| compound | space group | case | theory | remark | result |
|---|---|---|---|---|---|
| hydrogen-passivated Si0.5Ge0.5(100)-2×1 surface with a single H bonded to every dimer atom | - | etch step (*Ge)(*GeH)(*Si)SiH + H2O(g) → (*GeH)(*Si)SiH(OH) + *GeH (H2O breaking the Si-Ge back bond), scission of the 2.40 Å bond at the Si center initially coordinated by one H (1.49 Å), one Si (2.36 Å) and two Ge (2.40, 2.45 Å), 1.22 nm² cell | r²SCAN+rVV10 | its k-points omit Γ, so the gap may be too wide; one random arrangement of the alloy | E_HOMO − E_vac of the slab before reaction -5.06 eV; lowest unoccupied level of the slab relative to the vacuum level before reaction -3.38 eV |
| nitrogen incorporated in place of oxygen in the amorphous InGaZnO4 network | - | average over sites | HSE06 (relaxed in HSE06) | a learned potential made the glass; not checked against measurements, and a related check on crystals missed | (1+/0) charge transition level below the CBM 1.04 eV; (0/1−) charge transition level below the CBM 0.87 eV; (1+/1−) charge transition level above the VBM 1.58 eV; (1+/0) charge transition level above the VBM 1.50 eV; (0/1−) charge transition level above the VBM 1.67 eV |
| amorphous-phase Ga2O3 | - | O atom (bonded to 4 Ga at 1.93 to 2.06 Å), undefected host, quenched structure no. 4 | DFT (r2SCAN) | such values missed their lab check; a learned potential made the glass; the sign means little, as η is near 1 | electric quadrupole coupling constant C_Q of the O-17 nucleus -1.84 MHz; η (EFG) 0.98 |
| surface reaction CoH(PF3)2_ads → CoH(PF3)_ads + PF3_ads over Co(0001) | - | - | harmonic transition-state theory on optB88-vdW//rev-vdW-DF2 | the same calculation in rev-vdW-DF2 missed its lab check on barriers; an earlier saddle may be higher; the saddle is mainly another motion than the bond's breaking | log10(k_f/s⁻¹) at 200 °C 8.9; log10(k_f/s⁻¹) at 300 °C 9.6; log10(k_f/s⁻¹) at 400 °C 10.2 |
| reorganized form of the bare monoclinic HfO2 (001) facet after HF adsorption to a coverage of 17.1 nm⁻² | - | A = 1.05 nm² per surface cell | r²SCAN+rVV10 | a rebuilt layer, which a real surface needn't reach | highest occupied energy level in the top half of the slab with respect to vacuum -7.13 eV; local LUMO energy in the slab's upper half (vacuum level as zero) -2.08 eV |
| the gas-phase reaction IrCp(CO)2 → IrCp(CO) + CO | - | - | ωB97M-V//PBE0-D3(BJ) | not checked against measurements; a ground state's spin is unsure | BDE_298 271.4 kJ/mol; Gibbs energy change on reaction at 298 K and 1 bar 222 kJ/mol; Gibbs energy change on reaction at 500 K and 1 bar 187 kJ/mol; Gibbs energy change on reaction at 700 K and 1 bar 153 kJ/mol |
| Ti(cyclo[CCHCHCHCH])Cl3 adsorbed on Si-terminated C54-TiSi2(111) | - | - | optB88-vdW//rev-vdW-DF2 | the same calculation in rev-vdW-DF2 missed its lab check | formation energy w.r.t. Ti(s) + CH4(g) + HCl(g) + H2(g) 0.30 eV |
| copper (100) surface, bare before adsorption, with 3.9 × 10¹⁴ O atoms/cm² adsorbed | - | A = 1.01 nm² per surface cell | r²SCAN+rVV10 | from a provisional projection | mean O-Cu ICOHP for added O bonded to 4 Cu -1.83 eV; ⟨ICOBI⟩(O–Cu), added O, CN_Cu = 4 0.22 |
| pristine Ru(0001) | - | inhibitor layer of butanal (bound by butanal → C4H7O* + ½ H2), slab cell with a surface area of 1.57 nm² | RPBE//r²SCAN+rVV10 | r2SCAN+rVV10 missed its lab check on layers' densities and losses | reaction energy per added molecule from 3.8 to 4.4 per nm² 0.91 eV |
| C | Fd-3m | Cl on C's site, in its lowest form at each charge | hybrid DFT (HSE06) | - | hydrostatic strain-induced shift in formation energy for charge state q = -1 at ΔV/V = -1.5%, with E_F at the valence band maximum 538 meV; hydrostatic strain-induced shift in formation energy for charge state q = -1 at ΔV/V = +1.5%, with E_F at the valence band maximum -531 meV; change in defect formation energy at -2% biaxial strain in the (001) plane, most favorable orientation, charge state -1, Fermi level at the VBM 928 meV; change in defect formation energy at +2% biaxial strain in the (001) plane, most favorable orientation, charge state -1, Fermi level at the VBM -1807 meV; strain-induced shift in formation energy for the lowest-energy defect orientation, uniaxial stress along [110], -1% strain, q = -1, E_F = E_VBM 117 meV; strain-induced shift in formation energy for the lowest-energy defect orientation, uniaxial stress along [110], +1% strain, q = -1, E_F = E_VBM -650 meV |
| otherwise H-covered 4H-SiC(0001) | - | reaction SiCl2(g) → SiCl2* (addition to dangling bonds; one Si atom bonds to the bare site) at a bare Si atom, a neighbouring Si bears H, 0.98 nm² cell | r²SCAN+rVV10 | - | zero-point energy correction to the reaction energy from the separated reactants to the product 0.05 eV |
| α-cristobalite SiO2(101) with 4.9 Si-H per nm² | - | etch step (*O)3SiH + HF(g) + NH3(g) → (*O)2SiHF + *OH + NH3(g) (HF breaking the Si-O back bond, with NH3 as the proton's relay), 1.63 nm² slab model | HSE06-D3(BJ)//r²SCAN+rVV10 with a ωB97M-V cluster correction | r2SCAN+rVV10 missed its lab check on barriers; a better way to the gas may need less; a higher saddle may lie on the way; the saddle covers only a later part of the step | overall energy barrier (largest increase from any state to a subsequent one, including desorption) 0.96 eV |
| F at the Σ3 (111)[1-10] symmetric tilt grain boundary in fcc Ir | - | one solute atom per 0.77 nm² | DFT (r2SCAN) | not checked against measurements | surface segregation energy from a substitutional site in bulk Ir, solute at its most stable site on either fracture surface (negative if bound) -4.34 eV |
| formation of WO(NH2)(OH)Cl2 from WO2Cl2 and NH3 via gas-phase addition | - | - | ωB97X-D3(BJ) | - | W Hirshfeld charge (product) 0.77 e |
| wurtzite BeO | P6_3mc, no. 186 | interstitial Cu (Cu_i) | DFT (r2SCAN) | this charge state isn't settled; may be far off, from a poor partition | QTAIM charge of the Cu atom with the defect in the -3 charge state -2.23 e; QTAIM charge of the Cu atom with the defect in the -4 charge state -2.85 e |
| reaction NH3* + O* → NH2* + OH* on the Co/Si-terminated CoSi2(110) surface | - | - | harmonic transition-state theory on r²SCAN+rVV10//rev-vdW-DF2 | the same calculation in rev-vdW-DF2 missed its lab check on barriers; the saddle has no imaginary mode on a rigid slab | log10(k_f/s⁻¹) at 200 °C, per site at unit coverages 5.1; log10(k_f/s⁻¹) at 300 °C, per site at unit coverages 6.4; log10(k_f/s⁻¹) at 400 °C, per site at unit coverages 7.3; lg(k_rev/s⁻¹) at 300 °C, site-normalised, unit coverages 8.5 |